First-principles data

## oxygen vacancy with incorporated nitrogen near the interface between amorphous Al2O3 and the amorphous InGaZn4O7 beneath it, at a depth of 0.2 Å in amorphous InGaZn4O7 from interface 2
HISS results
remark: one site in one model; a lower structure may be missing; includes a wider rearrangement of the stack; not checked against measurements
ΔE_pass relative to N2 molecules, EF at mid-gap of a-InGaZn4O7 (negative = exothermic): 1.09 eV
reaction energy for passivating the defect with NH3 and liberating 3/2 H2, Fermi level at the middle of the amorphous InGaZn4O7 band gap (exothermic negative): 2.31 eV

## oxygen vacancy with incorporated nitrogen near the interface between amorphous HfO2 and the amorphous In3GaZn2O8 beneath it, at a depth of 2.9 Å in amorphous In3GaZn2O8 from interface 1
HISS results
remark: one site in one model; includes a wider rearrangement of the stack; a lower structure may be missing; not checked against measurements
ΔE_pass relative to N2 molecules, EF at mid-gap of a-In3GaZn2O8 (negative = exothermic): 3.07 eV
reaction energy for passivating the defect with NH3 and liberating 3/2 H2, Fermi level at the middle of the amorphous In3GaZn2O8 band gap (exothermic negative): 4.29 eV

## missing O atom with N added, near the boundary of amorphous SiO2 on amorphous InGaZnO4 (model 2), at a depth of 1.2 Å in amorphous InGaZnO4 from interface 1
r2SCAN meta-GGA results
remark: one site in one model; the defect moves or rebonds away from this site; a nearby site is lower; a lower structure may be missing; not checked against measurements
ΔE_pass relative to N2 molecules, EF at mid-gap of a-InGaZnO4 (negative = exothermic): 1.77 eV
reaction energy for passivating the defect with NH3 and liberating 3/2 H2, Fermi level at the middle of the amorphous InGaZnO4 band gap (exothermic negative): 2.76 eV

## oxygen vacancy with incorporated nitrogen near the interface between amorphous Al2O3 and the amorphous In3GaZn2O8 beneath it, at a depth of 5.2 Å in amorphous Al2O3 from interface 1
HISS results
remark: one site in one model; a nearby site is lower; a lower state of another sort isn't counted; a lower structure may be missing; not checked against measurements
ΔE_pass relative to N2 molecules, EF at mid-gap of a-In3GaZn2O8 (negative = exothermic): 3.10 eV
reaction energy for passivating the defect with NH3 and liberating 3/2 H2, Fermi level at the middle of the amorphous In3GaZn2O8 band gap (exothermic negative): 4.32 eV